First-principles data

PBEsol gives NaLiNb2S4 in P-3m1 (remark: without LO-TO splitting) an ω_max(Γ) of 429 cm^-1.

PBEsol gives Ru7Ni in Fm-3m, #225 a polycrystalline longitudinal sound velocity of 6.932 km/s, an aggregate shear-wave velocity VS of 3.975 km/s and a Debye characteristic temperature from elastic data of 558.3 K.